DFT results

| Crystal | Symmetry | Method | Average volume per atom [Å^3/atom] |
|---|---|---|---|
| rhombohedral C4NbZr3 | R-3m | r²SCAN | 13 |
| orthorhombic Ba2GePdSi2 | Pmm2 | r2SCAN+rVV10 | 26 |